| compound | space group | case | method | remark | highest optical phonon frequency at Γ [1/cm] | measured |
|---|---|---|---|---|---|---|
| Li2GeTe3 | Imm2 | - | DFT-HSE06 | without LO-TO splitting | 334 | - |
| HgP2 | P63/mmc | - | rVV10 | without LO-TO splitting | 511 | - |
| cubic SnTe | - | -2.25% uniaxial strain along [001] | vdW-DF3-opt1 | without LO-TO splitting | 48 | unstrained SnTe (rock salt, Fm-3m): zone-centre TO phonon 3.2 meV (4 K) |
| ZrNbSi | Ima2 | - | DFT-PBEsol | without LO-TO splitting | 387 | - |
| VGeAs | I4mm | - | PET-OMat-S (machine-learned potential) | without LO-TO splitting | 249 | - |
| L12 MnZn3 | Pm-3m | - | MACE-MPA-0 (machine-learned potential) | not the ground state; without LO-TO splitting | 196 | - |
| CdZn3Se3Te | P3m1 | - | optPBE-vdW | without LO-TO splitting | 211 | - |
| Ba3SrNb2O9 | P-3m1 | +2% uniaxial strain along [11-20] | DFT-r2SCAN | without LO-TO splitting | 826 | - |